DFT results

With PBEsol ΔSCF on r2SCAN+rVV10 geometries, we obtain for a C atom (in C2H6GaO3; bonded to 3 H and Ga) of the adsorbed product of the step O-GaMe2* + O3 → O-GaMe(OOOMe)* (earlier: GaMe3 binds at O-H and loses Me as CH4) on hydroxylated β-Ga2O3(010), with 5.8 terminal OH and 5.8 bridging OH per nm² (coverage 0.73 per nm²) (remark: its lab check passed, but had no case like this; the product may have lower forms) a C 1s BE (vs. E$_{vac}$ of the adsorbate-free surface, one-point calibration to experiment) of 289.51 eV. Calculations on the band of the O-H stretch of hydrogen-bonded OH bonded to Ga and In (one mode per cell) at the reacting site after the step O-SiH2(NEt2)* + H2O → O-SiH2(OH)* + HNEt2 (earlier: SiH2(NEt2)2 binds at O-H and loses NEt2 as HNEt2) on amorphous InGaZnO4 with 6.9 OH per nm² (1.2 nm² cell) with rev-vdW-DF2 (remark: one small patch, and a learned potential made the glass; the product may have lower forms) yield a ⟨d⟩ of the stretching bonds of 1.004 angstrom. Calculations on a single HfSe$_2$ sheet on a polar monolayer In$_2$S$_3$ substrate of the α-In$_2$Se$_3$ structure type (1×1 on 1×1 supercell, polar layer strained to match, polarization pointing away from HfSe$_2$, which sits on the sixfold-coordinated side) with rev-vdW-DF2 with spin-orbit coupling (remark: not checked against measurements; rough, as the gap is nearly or fully closed) yield a theoretical E$_g$ of 0.00 eV. With r²SCAN, we obtain for an O atom (bonded to 1 Ga and 3 Zn; 3.91 Å from the defect) at two interstitial H from a split H2 (charge 0; as one H on metal and a hydroxyl; the metals nearest to either H are Zn at 1.7 Å, Zn at 1.8 Å, Zn at 2.2 Å, In at 2.6 Å and In at 2.8 Å) in amorphous oxide with a metal composition of In:Ga:Zn = 2:1:3 (remark: such values missed their lab check; a learned potential made the glass) a nuclear quadrupole coupling constant C_Q of ¹⁷O of -1.51 MHz and an EFG asymmetry parameter η of 0.21.